Computed values

At the rev-vdW-DF2 level, Ni(PF3)3 on the Al/Ni-terminated (110) surface of NiAl shows a Bader charge on the adsorbate (net) of -0.52 e, an adsorption-induced work function shift Δφ for a surface area of 1.64 nm² per adsorbate of 0.24 eV and a harmonic ν_max of the adsorbate of 844 cm^-1.
According to transition-state theory on r2SCAN+rVV10, tricarbonyl(trimethylenemethane)ruthenium adsorbed on a full inhibitor layer of benzenethiol (bound by PhSH → C6H5* + S* + ½ H2; 1.9 per nm²) on bare ruthenium(0001) (1.57 nm² supercell) (remark: not checked against measurements; it binds more strongly between the inhibitors; rates may be too high at low temperature; with estimated vibrations) has an Ea(molecular desorption, 250 °C) in the Arrhenius rate law of 0.52 eV, a log10 of the desorption prefactor of the molecularly adsorbed species in s⁻¹ at 250 °C of 17.6, a log10 of the rate coefficient for molecular desorption in s⁻¹ at 150 °C of 11.3 and a log10 of the rate coefficient for molecular desorption in s⁻¹ at 250 °C of 12.5.
According to PBE0-D3(BJ), the gas-phase reaction Hf(N(CH3)2)3Cp → Hf(N(CH3)2)2(CH3N)Cp + CH3 (remark: not checked against measurements) has a ΔrH(298 K) of 323.9 kJ/mol and an entropy change of the reaction at 298 K and 1 bar of 182 J/(mol K).
According to r2SCAN on r2SCAN+rVV10 geometries, an N atom (in C12H34N4Zr; bonded to H, 2 C and Zr; donating an H bond to O) of reacted Zr(NEtMe)4 (turned into C12H34N4Zr (with H2 from the slab, on O)) on silanol-terminated SiO2 (α-cristobalite, (101) face) with 4.9 single ≡Si–OH sites per nm² (adsorbed at an areal density of 0.61/nm²) (remark: other products may be lower) has a N Bader charge (ground state) of -1.27 e, a Bader atomic charge q(N) in the core-hole final state, hole charge counted of -1.22 e and a Bader electron gain ΔN of the adsorbate in response to core ionization (overestimates the transferred charge) of 0.10.
At the RPBE level, surface V_Ca on CaSi(010) (CrB prototype, Ca termination) (without reconstruction, thermodynamically most stable termination) (remark: not checked against measurements; uses lower magnetic states in which it wasn't relaxed) shows an effective formation energy at 300 °C relative to the stoichiometric bulk crystal of 0.73 eV.
At the rev-vdW-DF2 level, CH3N(C)CHCH on the Al/Co-terminated (110) surface of CoAl (remark: the program warned about an electronic state) shows a Bader charge on the adsorbate (net) of -1.33 e, an adsorption-induced work function shift Δφ for a surface area of 0.91 nm² per adsorbate of -1.15 eV and a harmonic ν_max of the adsorbate of 3071 cm^-1.
At the DFT (LDA) level, the perovskite phase of CaTiO3 (P21/m film in (001) orientation, in-plane lattice locked to SrVO3, pseudocubic axes labeled so that a ≤ b) (remark: not checked against measurements) shows a cell length a of 3.776 angstrom, a b of 3.776 angstrom, a c-axis lattice constant of 3.765 angstrom, a volume per formula unit of 53.67 Å3, an average bond angle at the anions bridging octahedra of 153.1 ° and a largest deviation of α, β or γ from 90° of 1.2 °.
At the HSE06 on r2SCAN+rVV10 geometries level, zinc blende AlN with La on 8.33% of the cation sites (stress-free, one quasi-random Al44La4N48 cell) (remark: not checked against measurements) shows a valence band top measured from that of the wurtzite phase, using anion alignment of -0.18 eV and a ΔEc relative to wurtzite (anion-aligned) of -0.38 eV.
According to hybrid DFT (HSE06), v(N) in beta-Si3N4 (charge +2, spin 1/2, on the N site with 3 Si at a mean 1.73 Å, about Cs symmetry, nucleus: Si with 3 N at 1.68 Å, 3.5 Å from the atom with the most spin) (remark: this charge is never the stable one) has a net spin within the atom's Voronoi cell of 0.195 electrons, a site-projected net spin of s character (PAW sphere) of 0.009 electrons, an atomic p spin population ρp (PAW sphere) of 0.032 electrons and an integrated d spin density inside the atomic PAW sphere of 0.011 electrons.
At the DD-PBE0 level, F occupying the oxygen site in amorphous 2:2:1 In-Ga-Zn oxide (O site, original bond lengths 1.83 Å (Ga), 1.99 Å (Zn), 2.18 Å (In)) (remark: a learned potential made the glass; not checked against measurements; one site in one model) shows a (+/−) transition level below the conduction band of -0.58 eV.
At the ωB97M-V//ωB97X-D3(BJ) level, the gas-phase fragmentation of CF3CO⁺ to O⁺ and neutral CF3C (parent molecule: trifluoroacetyl radical) (remark: not checked against measurements; unsure, as CCSD(T) disagrees) shows a 0 K dissociation energy of 13.30 eV.
According to ωB97X-D3(BJ), gaseous MoCp(CO)2⁺ (triplet, cation of: dicarbonyl(cyclopentadienyl)molybdenum) (remark: a ground state's spin is unsure) has a Mo Hirshfeld charge of 0.58 e, a total Hirshfeld charge of the cyclopentadienyl group of 0.27 e, a Hirshfeld charge q(CO) of each carbonyl ligand of 0.07 e, a Hirshfeld spin population on the Mo atom of 1.59, a sum of Hirshfeld atomic spin populations over the Cp ligand of 0.15 and a Hirshfeld spin per CO of 0.13.
At the HSE06 on r2SCAN geometries level, interstitial boron atom at a 90° Shockley partial dislocation in Si (Fd-3m, No. 227) (Burgers vector 1/6⟨112⟩, line along ⟨110⟩, glide plane (111), core structure: glide set, with the double-period reconstruction, one defect per 15.4 Å of line) (remark: the same calculation in r2SCAN missed its lab check; the core shifts or is rebuilt, so it depends on the defects' spacing) shows a binding energy to the dislocation (positive = attractive) at a Fermi level 0.09 eV above the VBM of 1.49 eV and a binding energy to the dislocation (positive = attractive) at a Fermi level 0.97 eV above the VBM of 2.39 eV.
According to TASK on r2SCAN geometries, 3C-SiC:In (F-43m, [In] = 1.5×10²¹ cm⁻³, 3.12% of C sites) (periodic neutral impurities, r2SCAN lattice of the undoped host, spin-orbit coupling neglected) (remark: not checked against measurements) has a calculated mean energy of the second-lowest majority-spin impurity band in the gap (above the valence band edge) of 1.74 eV, a calculated bottom of the second-lowest majority-spin impurity band in the gap (above the valence band edge) of 1.61 eV, a calculated top of the second-lowest majority-spin impurity band in the gap (above the valence band edge) of 1.96 eV, a filling of the second-lowest majority-spin impurity band in the gap of 100 %, a share on In of the second-lowest majority-spin impurity band in the gap of 31 % and a fraction of the second-lowest majority-spin in-gap impurity band localized on the neighbors of In of 24 %.
According to HSE06 on r2SCAN+rVV10 geometries, rutile TiO2 (coherent (001) epitaxy on SnO2, no misfit relaxation, film symmetry I-4) (remark: not checked against measurements) has a calculated band gap Eg of 3.59 eV.
According to r2SCAN+rVV10, wurtzite-structure AlN containing 8.33 at.% strontium and 8.33 at.% tin relative to total cations (fully relaxed, single Al40Sr4Sn4N48 SQS) has a crystal density of 3.907 g/cm^3, an ω_eff,⊥ of the polar phonons (⊥ c) of 597 cm^-1 and an effective frequency of polar phonons polarised along c of 521 cm^-1.
At the ωB97M-V//ωB97X-D3(BJ) level, gaseous AlFCl (name: chlorofluoroaluminium) shows a ΔE_relax (cation, neutral geometry → cation geometry) of -0.95 eV and an anion relaxation energy (E_relaxed − E_neutral geometry) of -0.42 eV.
According to DFT-PBEsol, polar orthorhombic (Pca21) HfO2 with Al on 6.25% of the cation sites, compensating vacancies on 1.56% of the O sites and uncompensated vacancies on 3.12% of the O sites (stress-free, one quasi-random Hf30Al2O61 cell, single domain, axis 1 the long one and 3 along the polarization as counted from fluorite) (remark: not checked against measurements) has a C44 of 79 GPa, a C55 of 74 GPa and a C66 of 112 GPa.
According to transition-state theory on optB88-vdW//r2SCAN+rVV10, tricarbonyl(trimethylenemethane)ruthenium adsorbed on a full inhibitor layer of bis(dimethylamino)dimethylsilane (bound by SiMe2(NMe2)2 + H* → SiC4H12N* + C2H7N; 1.7 per nm²) on amorphous HfO2 surface bearing 6.7 OH groups per nm² (1.19 nm² supercell) (remark: not checked against measurements; one patch of a glass that a learned potential made; with estimated vibrations) has a log10 of the rate coefficient for molecular desorption in s⁻¹ at 150 °C of 10.5, a log10 of the rate coefficient for molecular desorption in s⁻¹ at 250 °C of 11.9 and a log10 of the rate coefficient for molecular desorption in s⁻¹ at 350 °C of 12.8.
According to RPBE//rev-vdW-DF2, AlClF adsorbed on Al-terminated RuAl(100) (remark: the same calculation in rev-vdW-DF2 missed its lab check) has a formation energy ΔEf with respect to solid aluminum and gaseous HCl, HF and H2 of -2.84 eV.
According to CCSD(T)//ωB97X-D3(BJ), dissociative electron capture by gaseous WH2Cl to give WH2⁻ and atomic chlorine (remark: not checked against measurements) has a thermochemical threshold at 0 K of 3.61 eV.
At the DFT (r2SCAN) level, an O atom (bonded to 4 In; 3.35 Å from the defect) at an O vacancy (charge 0; the missing O was bonded to 1 In, 1 Ga and 1 Zn; nearest metals Zn at 1.5 Å, Ga at 1.7 Å, In at 2.1 Å, Ga at 2.9 Å and Zn at 3.5 Å) in amorphous In-Ga-Zn-O (In:Ga:Zn = 2:1:1) (remark: such values missed their lab check; a learned potential made the glass) shows a C_Q(¹⁷O) of -1.02 MHz and an EFG asymmetry parameter η of 0.54.
At the DFT-PBEsol level, a stack of amorphous HfO2 and amorphous SiO2 between TiN(001) electrodes with 1.7 more O per nm² (interface 1 (with the amorphous HfO2)) (remark: one small model of the interface; the same calculation in HSE06 failed its lab check) shows an E_CBM(oxide) − EF of 0.98 eV.
According to r2SCAN+rVV10, one N2 molecule in glassy Al2O3 (at the limiting aperture of a single model cell, centered 1.65 Å from the closest atom of the undeformed glass, with a nearest contact of 1.89 Å from diffusant N to network Al) (remark: not checked against measurements; a learned potential made the glass; bonds of the glass change; for the intact gas, which may also react with the glass; the gas only turns or shifts at the saddle; the gas is partly an ion, which semilocal DFT favours; a lower path may be missing) has a percolation barrier for permeation through the glass, measured from the free gas of 5.41 eV, a diffusion energy barrier ΔE_diff (top of the easiest pathway through the glass, with the lowest-energy site as zero) of 4.86 eV and a change in the permeation barrier due to zero-point motion of 0.10 eV.
According to r2SCAN ΔSCF, an In atom (neighbours O at 2.05, 2.13, 2.19 and 2.26 Å; H at 1.82 Å; nearest metal In at 3.03 Å; 1.82 Å from the defect) at an O vacancy holding one H (charge +1; as H on metal; the missing O was bonded to 3 In and 1 Ga; nearest metals In at 2.0 Å, In at 2.2 Å, In at 2.3 Å, Ga at 2.8 Å and Zn at 3.2 Å) in amorphous In-Ga-Zn-O (In:Ga:Zn = 3:1:2) (remark: not checked against measurements; a learned potential made the glass; without the cell's charged background, about 0.2 eV higher per unit of positive charge) has an In 3d chemical shift in binding energy, referenced to the average of all In sites in the defect-free film of 0.45 eV.
According to HSE06 (relaxed in HSE06), Cl interstitial in amorphous Ga-Zn-O (Ga:Zn = 1:5) (site optimized at q = -1 to chloride, Cl bound to Zn neighbors at 2.37 Å, 2.41 Å and 2.81 Å, εF at the CBM, Cl chemical potential from ½Cl2) (remark: a learned potential made the glass; not checked against measurements; one site in one model) has an E_f (q = -1) of -1.22 eV.
According to ωB97M-V//ωB97X-D3(BJ), gaseous SiH(OEt) (name: ethoxohydridosilicon) has a contribution of silicon 3p atomic orbitals to the molecular orbital that loses an electron on vertical ionization of 48 %, a contribution of silicon 3s atomic orbitals to the molecular orbital that loses an electron on vertical ionization of 25 %, a contribution of hydrogen 1s atomic orbitals to the molecular orbital that loses an electron on vertical ionization of 19 % and a root-mean-square radius of the orbital emptied on vertical ionisation of 1.6 angstrom.
At the harmonic transition-state theory on optB88-vdW//rev-vdW-DF2 level, the reaction CH3C(O)CHCCH* → CH2C(O)CHCCH* + H* on Al/Ir-terminated IrAl(110) (remark: the same calculation in rev-vdW-DF2 missed its lab check on barriers) shows a log10(kf/s⁻¹) at 200 °C of 3.5, a log10(kf/s⁻¹) at 300 °C of 5.0, a log10(kf/s⁻¹) at 400 °C of 6.1 and a lg(k_rev/s⁻¹) at 300 °C, site-normalised, unit coverages of 4.4.
At the r2SCAN+rVV10 level, a shorted PbZr0.5Ti0.5O3 FeCAP (P4mm phase, (001) orientation) with RuO2-terminated SrRuO3(001) on both sides (17 cation planes thick, ending in PbO, ordered alloy, cubic perovskite SrRuO3 strained to fit the film, abrupt single-domain model) (remark: the same calculation in HSE06 missed its lab check; sensitive to spin) shows an n-type SBH (polarization away from the interface) of 1.94 eV, a Φn (P pointing toward the interface) of 0.77 eV, a hole Schottky barrier height with polarization pointing away from the interface of 0.88 eV and an EF − EV at the interface that the polarisation points towards of 2.05 eV.
At the r2SCAN molecular dynamics level, one impact of a neutral 25 eV He atom on bare W(100) slab (incidence along the surface normal, impact parameter 1.08 Å with respect to first-layer W and 1.44 Å with respect to W at 1.5 Å depth, surface temperature 0 K, depth counted downward from the top host atom) (remark: one trajectory, not a mean) shows an instantaneous depth of the bombarding particle 12.4 fs into the trajectory of 0.37 angstrom, an instantaneous depth of the bombarding particle 15.1 fs into the trajectory of 0.72 angstrom, an instantaneous depth of the bombarding particle 19.1 fs into the trajectory of 0.47 angstrom, an instantaneous depth of the bombarding particle 20.6 fs into the trajectory of 0.52 angstrom, an instantaneous depth of the bombarding particle 28.7 fs into the trajectory of -0.03 angstrom and an instantaneous depth of the bombarding particle 33.5 fs into the trajectory of -1.29 angstrom.
According to scalar-relativistic Hartree-Fock, a single gas-phase pair of neutral Kr and Hf atoms (state: lowest found, energy reference: free atoms) (remark: not checked against measurements; lacks spin-orbit coupling, which matters here) has an interaction energy ΔE_int at 3 Å of 0.595 eV, an interaction energy ΔE_int at 3.25 Å of 0.386 eV and an interaction energy ΔE_int at 3.5 Å of 0.248 eV.
According to HSE06 on r2SCAN geometries, Ti on Si's site at the Si core of the Frank partial of vacancy type in SiC (P63mc) (4H polytype, Burgers vector 1/4[0001], line along ⟨11-20⟩, fault plane (0001), lowest core structure found, one defect per 12.3 Å of line) (remark: not checked against measurements) has a most stable charge state at the dislocation core with the Fermi level at mid-gap of 0.00 e, a lowest-formation-energy charge state in the bulk crystal, EF at midgap of 0.00 e, a core-site defect level (+2/+1) above bulk Ev of 0.65 eV, a core-site defect level (+1/0) above bulk Ev of 0.98 eV and a 0/-1 charge-state transition energy in the bulk crystal, away from the dislocation, referenced to the bulk valence band edge of 3.00 eV.